Calculated properties

We ran HSE06 hybrid DFT on Mg2Sc2O5 (P63/mmc) (uniaxial [1-100] strain of -4.5%) and found that its average lateral strain is 1.635 %. When ZrRhPdCu (Pmmm) is calculated with r2SCAN+SOC, the DOS within ~0.2 eV of E_F is 0.206 states/eV per atom. We ran HSE06 hybrid DFT on Fe6Ga2N (P4/mmm) (biaxially strained by +2.4% in the (001) plane) and found that its maximum atom-resolved spin moment is 2.857 μ_B. We ran PET-OMat-S (machine-learned potential) on Ti4MoC2N3 (R3m) and found that its lowest optical phonon frequency at Γ (imaginary shown as negative) is 107.8 cm^-1. When BaSrGe2Se4 (P2/m) (on the lattice of BaSrSn2Se4) is calculated with r2SCAN meta-GGA (remark: doubtful), the hole effective mass (harmonic mean over directions) is 0.704 mₑ. We ran r2SCAN meta-GGA on RePd2Co (I4/mmm) and found that its B_0 is 273 GPa. When HfTiNi2Si2 (R3m) (biaxially strained by -1% in the (0001) plane) is calculated with MACE-MPA-0+D3(BJ) (machine-learned potential), the cell volume per atom is 14.6 Å3/atom. We ran HSE06 hybrid DFT on MgIn2SeSTe2 (Cm) and found that its cell volume per atom is 31.8 Å3/atom.